Relaxed structures from a DFT study of Si on Ga's site at the As core of the Lomer edge dislocation in GaAs (F-43m)

They can include metastable forms and reference structures, such as a clean host or a free molecule. Learned potentials proposed many of the starting structures, and made any amorphous part.

The defect in the dipole's cell (As280Ga279Si, net moment 1 μB), relaxed in r2SCAN:
560
Lattice="19.9079 -20.1493 -2.0116 19.9108 20.1493 1.9971 0 0 16.0337" pbc="T T T"
Ga 19.951 -18.003 -0.008
As 22.044 -16.565 -0.009
As 18.081 -16.502 -0.006
Ga 24.433 -12.286 -0.01
Ga 20.445 -12.244 -0.007
Ga 16.546 -12.141 -0.005
Ga 12.625 -11.987 -0.008
As 26.511 -10.889 -0.01
As 18.532 -10.753 -0.007
As 22.457 -10.808 -0.008
As 10.616 -10.673 -0.004
As 14.632 -10.686 -0.009
Ga 8.632 -6.672 -0.002
Ga 12.598 -6.672 -0.004
Ga 16.497 -6.564 -0.006
Ga 20.369 -6.475 -0.008
Ga 24.383 -6.467 -0.009
Ga 28.477 -6.389 -0.011
Ga 32.577 -6.391 -0.011
As 10.615 -5.361 -0.003
As 6.727 -5.222 -0.003
As 14.504 -5.223 -0.005
As 18.355 -5.038 -0.007
As 22.32 -5.027 -0.008
As 26.363 -4.976 -0.008
As 34.69 -4.98 -0.013
As 30.527 -4.87 -0.009
Ga 9.398 -1.237 -0.003
Ga 11.833 -1.238 -0.003
Ga 5.552 -0.821 -0.001
Ga 15.677 -0.821 -0.006
Ga 1.54 -0.741 0
Ga 19.687 -0.742 -0.007
Ga 23.713 -0.707 -0.006
Ga 37.321 -0.699 -0.014
Ga 27.758 -0.623 -0.034
Ga 33.251 -0.636 -0.015
As 19.555 -19.403 1.996
Ga 18.301 -15.089 1.998
Ga 22.259 -15.141 1.996
As 20.335 -13.666 1.997
As 24.347 -13.738 1.995
As 16.477 -13.52 1.998
Ga 18.531 -9.36 1.998
Ga 22.459 -9.363 1.996
Ga 26.503 -9.399 1.994
Ga 10.616 -9.329 2.001
Ga 14.624 -9.336 1.996
As 8.606 -8.017 2.001
As 12.624 -8.016 1.999
As 16.576 -7.936 1.997
As 20.472 -7.899 1.997
As 24.469 -7.927 1.996
As 28.51 -7.883 1.994
Ga 10.615 -4.029 2.001
Ga 6.844 -3.861 2.002
Ga 14.387 -3.862 2
Ga 18.16 -3.625 1.998
Ga 22.13 -3.596 1.996
Ga 26.231 -3.508 1.988
Ga 34.829 -3.521 1.991
Ga 30.532 -3.366 1.99
As 8.791 -2.512 2.001
As 12.439 -2.513 2.001
As 5.12 -2.213 2.003
As 16.111 -2.213 1.998
As 20.048 -2.147 1.997
As 24.058 -2.118 1.998
As 36.992 -2.118 1.99
As 28.228 -1.992 1.98
As 32.831 -2.018 1.992
Ga 8.183 1.91 2.002
Ga 13.047 1.91 1.999
Ga 4.055 2.099 2.004
Ga 17.175 2.098 1.998
Ga 21.184 2.145 2.001
Ga 25.101 2.209 2.007
Ga 35.939 2.209 1.994
Ga 28.78 2.7 2.004
Ga 32.263 2.675 1.997
As 10.616 3.105 2.001
As 6.241 3.467 2.002
As 14.991 3.466 1.999
As 19.095 3.583 1.999
As 23.053 3.647 2
As 26.753 3.932 2.006
As 34.285 3.928 1.993
As 30.529 4.273 2.005
Ga 8.601 7.715 2.001
Ga 12.634 7.714 2
Ga 16.711 7.861 1.999
Ga 20.699 7.903 1.997
Ga 24.603 8.001 1.992
Ga 28.511 8.178 2.003
As 10.618 9.238 2.001
As 14.633 9.258 2
As 18.686 9.338 1.997
As 22.615 9.39 1.992
As 26.503 9.472 1.994
Ga 24.643 13.588 1.995
Ga 16.761 13.68 1.999
Ga 20.772 13.674 1.997
As 18.822 15.122 1.998
As 22.785 15.113 1.996
Ga 19.952 -18.002 4
As 22.045 -16.565 3.999
As 18.082 -16.502 4.001
Ga 24.433 -12.285 3.999
Ga 20.446 -12.243 4.002
Ga 16.547 -12.141 4.002
Ga 12.632 -11.976 4.004
As 26.511 -10.888 3.999
As 18.533 -10.754 4.002
As 22.459 -10.807 4.001
As 10.615 -10.673 4.005
As 14.639 -10.679 4.003
Ga 8.633 -6.674 4.006
Ga 12.599 -6.673 4.004
Ga 16.496 -6.567 4.003
Ga 20.37 -6.475 4.001
Ga 24.388 -6.461 3.997
Ga 28.478 -6.384 3.997
Ga 32.576 -6.387 3.996
As 10.615 -5.362 4.005
As 6.727 -5.224 4.006
As 14.504 -5.224 4.004
As 18.354 -5.04 4.001
As 22.321 -5.026 4
As 26.368 -4.967 3.995
As 34.69 -4.977 3.995
As 30.527 -4.863 3.996
Ga 9.398 -1.237 4.005
Ga 11.832 -1.238 4.005
Ga 5.553 -0.821 4.007
Ga 15.676 -0.822 4.003
Ga 1.542 -0.741 4.008
Ga 19.687 -0.742 4.002
Ga 23.723 -0.699 4.002
Ga 37.326 -0.698 3.995
Ga 27.797 -0.624 3.997
Ga 33.252 -0.626 3.997
As 7.75 0.529 4.006
As 13.48 0.529 4.003
As 3.678 0.696 4.008
As 17.552 0.696 4.002
As 21.582 0.745 4.003
As 25.61 0.827 4.003
As 35.439 0.827 3.996
As 29.281 1.334 3.989
As 31.77 1.334 3.995
Ga 10.616 4.631 4.005
Ga 6.404 4.91 4.006
Ga 14.828 4.909 4.003
Ga 18.88 5.007 4.003
Ga 22.836 5.062 4.004
Ga 26.673 5.311 4.01
Ga 34.375 5.303 3.998
Ga 30.526 5.581 4.009
As 8.582 6.211 4.005
As 12.65 6.21 4.004
As 16.794 6.409 4.004
As 20.804 6.483 4.002
As 24.659 6.632 4.002
As 28.514 6.836 4.001
As 32.537 6.835 3.998
Ga 10.618 10.743 4.005
Ga 14.642 10.748 4.004
Ga 18.684 10.784 4.002
Ga 22.613 10.788 3.998
Ga 26.514 10.819 4
As 16.675 12.219 4.003
As 20.671 12.247 4
As 24.563 12.217 3.999
As 12.635 12.264 4.005
Ga 22.981 16.526 4.001
Ga 19.013 16.553 4.002
As 21.093 18.003 4.001
As 19.555 -19.403 6.004
Ga 18.301 -15.089 6.005
Ga 22.259 -15.141 6.004
As 20.334 -13.666 6.005
As 24.347 -13.739 6.003
As 16.477 -13.52 6.006
Ga 18.532 -9.359 6.006
Ga 22.462 -9.359 6.004
Ga 26.503 -9.397 6.002
Ga 10.616 -9.329 6.008
Ga 14.624 -9.336 6.01
As 8.606 -8.017 6.011
As 12.625 -8.016 6.008
As 16.576 -7.936 6.009
As 20.472 -7.898 6.005
As 24.472 -7.921 6.004
As 28.51 -7.88 6.002
Ga 10.615 -4.029 6.008
Ga 6.845 -3.862 6.009
Ga 14.387 -3.862 6.008
Ga 18.159 -3.626 6.005
Ga 22.13 -3.595 6.004
Ga 26.228 -3.516 6.004
Ga 34.828 -3.52 6
Ga 30.53 -3.369 6.001
As 8.791 -2.512 6.008
As 12.44 -2.513 6.009
As 5.12 -2.213 6.011
As 16.11 -2.213 6.007
As 20.047 -2.148 6.005
As 24.059 -2.118 6.005
As 36.993 -2.119 5.998
As 28.224 -2.015 6.002
As 32.831 -2.019 6.001
Ga 8.183 1.91 6.01
Ga 13.046 1.91 6.008
Ga 4.056 2.099 6.012
Ga 17.174 2.099 6.006
Ga 21.185 2.147 6.006
Ga 25.107 2.212 6.004
Ga 35.939 2.21 5.999
Ga 28.788 2.676 6.004
Ga 32.262 2.673 5.999
As 10.616 3.105 6.009
As 6.241 3.467 6.011
As 14.99 3.466 6.008
As 19.093 3.584 6.007
As 23.055 3.647 6.005
As 26.764 3.927 6.004
As 34.284 3.927 6
As 30.525 4.268 6.002
Ga 8.601 7.716 6.01
Ga 12.633 7.715 6.009
Ga 16.708 7.862 6.008
Ga 20.694 7.906 6.005
Ga 24.592 8.013 6.005
Ga 28.51 8.176 6.003
As 10.617 9.239 6.01
As 14.631 9.259 6.009
As 18.683 9.34 6.007
As 22.606 9.398 6.005
As 26.501 9.472 6.004
Ga 24.643 13.587 6.004
Ga 16.761 13.681 6.007
Ga 20.774 13.671 6.006
As 18.823 15.12 6.006
As 22.785 15.112 6.005
Ga 19.951 -18.003 8.009
As 22.044 -16.565 8.008
As 18.081 -16.502 8.009
Ga 24.433 -12.285 8.007
Ga 20.446 -12.244 8.009
Ga 16.546 -12.141 8.009
Ga 12.625 -11.987 8.016
As 26.511 -10.888 8.006
As 18.532 -10.753 8.01
As 22.458 -10.807 8.008
As 10.616 -10.672 8.014
As 14.632 -10.686 8.016
Ga 8.633 -6.671 8.013
Ga 12.598 -6.672 8.012
Ga 16.498 -6.564 8.012
Ga 20.37 -6.474 8.009
Ga 24.388 -6.461 8.01
Ga 28.478 -6.384 8.007
Ga 32.576 -6.387 8.006
As 10.615 -5.361 8.013
As 6.727 -5.222 8.014
As 14.505 -5.223 8.012
As 18.356 -5.037 8.01
As 22.321 -5.026 8.008
As 26.368 -4.967 8.013
As 34.689 -4.977 8.004
As 30.526 -4.863 8.007
Ga 9.398 -1.237 8.013
Ga 11.832 -1.238 8.013
Ga 5.553 -0.821 8.015
Ga 15.676 -0.822 8.011
Ga 1.542 -0.741 8.016
Ga 19.687 -0.743 8.009
Ga 23.723 -0.699 8.008
Ga 37.326 -0.699 8.002
Ga 27.797 -0.625 8.006
Ga 33.252 -0.626 8.005
As 7.75 0.529 8.014
As 13.48 0.529 8.012
As 3.678 0.696 8.016
As 17.552 0.696 8.009
As 21.582 0.745 8.009
As 25.61 0.827 8.005
As 35.439 0.827 8.002
As 29.281 1.333 8.019
As 31.77 1.334 8.004
Ga 10.616 4.631 8.013
Ga 6.404 4.91 8.015
Ga 14.828 4.909 8.012
Ga 18.88 5.007 8.011
Ga 22.836 5.062 8.006
Ga 26.673 5.311 7.998
Ga 34.375 5.303 8.001
Ga 30.526 5.581 7.995
As 8.582 6.211 8.014
As 12.65 6.21 8.013
As 16.794 6.409 8.012
As 20.804 6.483 8.009
As 24.659 6.632 8.007
As 28.514 6.836 8.005
As 32.537 6.835 8.004
Ga 10.618 10.745 8.014
Ga 14.641 10.749 8.013
Ga 18.684 10.785 8.011
Ga 22.613 10.788 8.013
Ga 26.514 10.819 8.007
As 16.675 12.22 8.012
As 20.671 12.248 8.012
As 24.563 12.218 8.009
As 12.634 12.266 8.013
Ga 22.981 16.526 8.009
Ga 19.013 16.553 8.01
As 21.094 18.003 8.009
As 19.552 -19.403 10.013
Ga 18.3 -15.09 10.013
Ga 22.259 -15.142 10.012
As 20.334 -13.666 10.013
As 24.346 -13.739 10.011
As 16.478 -13.517 10.014
Ga 18.531 -9.359 10.014
Ga 22.459 -9.363 10.012
Ga 26.503 -9.399 10.01
Ga 10.616 -9.325 10.016
Ga 14.626 -9.333 10.015
As 8.606 -8.014 10.018
As 12.625 -8.014 10.016
As 16.577 -7.934 10.015
As 20.472 -7.899 10.013
As 24.469 -7.927 10.011
As 28.51 -7.883 10.01
Ga 10.615 -4.028 10.017
Ga 6.845 -3.861 10.018
Ga 14.387 -3.862 10.017
Ga 18.16 -3.624 10.015
Ga 22.13 -3.596 10.012
Ga 26.231 -3.508 10.02
Ga 34.829 -3.521 10.009
Ga 30.532 -3.366 10.014
As 8.791 -2.511 10.017
As 12.44 -2.512 10.018
As 5.12 -2.213 10.02
As 16.111 -2.213 10.015
As 20.048 -2.146 10.014
As 24.058 -2.118 10.013
As 36.991 -2.117 10.006
As 28.229 -1.992 10.024
As 32.831 -2.018 10.009
Ga 8.183 1.91 10.019
Ga 13.047 1.909 10.016
Ga 4.055 2.099 10.021
Ga 17.175 2.098 10.013
Ga 21.184 2.145 10.011
Ga 25.101 2.209 10.002
Ga 35.939 2.209 10.005
Ga 28.78 2.7 10.004
Ga 32.263 2.675 10.002
As 10.616 3.105 10.018
As 6.241 3.467 10.019
As 14.991 3.466 10.016
As 19.095 3.583 10.015
As 23.053 3.647 10.01
As 26.753 3.931 10.002
As 34.285 3.928 10.006
As 30.529 4.272 9.998
Ga 8.601 7.716 10.018
Ga 12.634 7.715 10.017
Ga 16.711 7.861 10.017
Ga 20.699 7.904 10.014
Ga 24.603 8.001 10.017
Ga 28.511 8.178 10.002
As 10.618 9.239 10.017
As 14.633 9.258 10.017
As 18.686 9.338 10.015
As 22.615 9.39 10.018
As 26.503 9.472 10.013
Ga 24.643 13.589 10.012
Ga 16.76 13.681 10.016
Ga 20.772 13.674 10.015
As 18.822 15.122 10.015
As 22.785 15.113 10.014
Ga 19.947 -18.003 12.017
As 22.041 -16.565 12.016
As 18.076 -16.501 12.018
Ga 24.433 -12.286 12.015
Ga 20.445 -12.245 12.018
Ga 16.546 -12.141 12.019
Ga 12.629 -11.975 12.021
As 26.511 -10.889 12.014
As 18.532 -10.753 12.018
As 22.457 -10.808 12.017
As 10.617 -10.668 12.022
As 14.637 -10.68 12.02
Ga 8.632 -6.671 12.023
Ga 12.598 -6.672 12.021
Ga 16.497 -6.564 12.02
Ga 20.369 -6.475 12.017
Ga 24.383 -6.467 12.015
Ga 28.477 -6.389 12.015
Ga 32.577 -6.391 12.014
As 10.615 -5.36 12.022
As 6.727 -5.222 12.023
As 14.504 -5.223 12.021
As 18.355 -5.038 12.018
As 22.32 -5.027 12.016
As 26.363 -4.976 12.016
As 34.69 -4.979 12.012
As 30.527 -4.869 12.013
Ga 9.398 -1.237 12.022
Ga 11.833 -1.237 12.022
Ga 5.552 -0.821 12.024
Ga 15.677 -0.821 12.02
Ga 1.539 -0.741 12.025
Ga 19.687 -0.742 12.019
Ga 23.713 -0.707 12.017
Ga 37.321 -0.699 12.011
Ga 27.76 -0.621 12.038
Ga 33.251 -0.636 12.017
As 7.749 0.53 12.023
As 13.481 0.529 12.02
As 3.676 0.696 12.025
As 17.554 0.696 12.018
As 21.584 0.745 12.016
As 25.599 0.826 12.009
As 35.432 0.83 12.011
As 31.771 1.341 12.017
Ga 10.617 4.631 12.022
Ga 6.404 4.91 12.023
Ga 14.832 4.908 12.021
Ga 18.887 5.005 12.02
Ga 22.844 5.056 12.014
Ga 26.698 5.303 11.998
Ga 34.379 5.303 12.006
Ga 30.512 5.577 11.99
As 8.583 6.211 12.022
As 12.653 6.21 12.021
As 16.799 6.407 12.021
As 20.812 6.48 12.019
As 24.674 6.617 12.028
As 28.516 6.847 12.016
As 32.53 6.822 12.024
Ga 10.618 10.743 12.022
Ga 14.642 10.748 12.021
Ga 18.685 10.784 12.019
Ga 22.612 10.79 12.018
Ga 26.515 10.822 12.015
As 16.675 12.219 12.02
As 20.671 12.249 12.019
As 24.563 12.219 12.017
As 12.635 12.264 12.021
Ga 22.981 16.526 12.018
Ga 19.012 16.554 12.02
As 21.093 18.003 12.018
As 29.267 1.369 12.057
As 19.552 -19.403 14.022
Ga 18.3 -15.09 14.023
Ga 22.258 -15.142 14.02
As 20.333 -13.666 14.022
As 24.346 -13.739 14.02
As 16.478 -13.518 14.024
Ga 18.531 -9.359 14.023
Ga 22.459 -9.363 14.021
Ga 26.502 -9.4 14.019
Ga 10.616 -9.325 14.027
Ga 14.626 -9.333 14.024
As 8.606 -8.014 14.027
As 12.625 -8.014 14.025
As 16.577 -7.934 14.024
As 20.472 -7.899 14.022
As 24.469 -7.927 14.02
As 28.51 -7.884 14.019
Ga 10.615 -4.028 14.026
Ga 6.845 -3.861 14.027
Ga 14.386 -3.862 14.025
Ga 18.159 -3.625 14.023
Ga 22.126 -3.598 14.021
Ga 26.217 -3.524 14.021
Ga 34.831 -3.525 14.017
Ga 30.535 -3.378 14.019
As 8.791 -2.511 14.026
As 12.439 -2.512 14.026
As 5.12 -2.213 14.028
As 16.11 -2.213 14.024
As 20.046 -2.147 14.022
As 24.054 -2.12 14.022
As 36.991 -2.118 14.015
As 28.216 -2.022 14.019
As 32.83 -2.026 14.018
Ga 8.183 1.91 14.027
Ga 13.053 1.91 14.025
Ga 4.053 2.099 14.029
Ga 17.188 2.099 14.023
Ga 21.212 2.145 14.023
Ga 25.128 2.185 14.021
Ga 35.933 2.208 14.016
Si 28.838 2.695 14.021
Ga 32.283 2.66 14.016
As 10.618 3.105 14.026
As 6.24 3.467 14.027
As 14.999 3.466 14.024
As 19.114 3.581 14.024
As 23.092 3.648 14.022
As 26.831 3.892 14.02
As 34.284 3.939 14.017
As 30.518 4.255 14.019
Ga 8.601 7.715 14.026
Ga 12.635 7.714 14.025
Ga 16.711 7.861 14.024
Ga 20.699 7.903 14.022
Ga 24.599 8.01 14.021
Ga 28.512 8.184 14.02
As 10.618 9.238 14.026
As 14.633 9.258 14.025
As 18.687 9.338 14.023
As 22.611 9.394 14.022
As 26.502 9.475 14.02
Ga 24.644 13.589 14.021
Ga 16.761 13.68 14.024
Ga 20.773 13.674 14.023
As 18.822 15.122 14.023
As 22.785 15.113 14.022
As 7.749 0.529 16.032
As 13.481 0.529 16.029
As 3.676 0.696 16.034
As 17.553 0.696 16.027
As 21.584 0.745 16.029
As 25.599 0.826 16.033
As 35.433 0.83 16.021
As 31.772 1.341 16.015
As 29.267 1.368 15.985
Ga 10.617 4.631 16.03
Ga 6.403 4.91 16.031
Ga 14.832 4.908 16.028
Ga 18.887 5.005 16.027
Ga 22.844 5.056 16.029
Ga 26.698 5.302 16.043
Ga 34.378 5.303 16.027
Ga 30.512 5.577 16.048
As 8.583 6.211 16.03
As 12.653 6.21 16.029
As 16.799 6.407 16.028
As 20.812 6.48 16.026
As 24.675 6.617 16.015
As 28.516 6.846 16.023
As 32.53 6.823 16.011
Ga 10.619 10.742 16.03
Ga 14.642 10.747 16.029
Ga 18.685 10.784 16.027
Ga 22.612 10.79 16.026
Ga 26.515 10.821 16.026
As 16.676 12.219 16.028
As 20.671 12.248 16.027
As 24.563 12.219 16.025
As 12.635 12.263 16.03
Ga 22.981 16.526 16.026
Ga 19.012 16.554 16.028
As 21.093 18.003 16.026
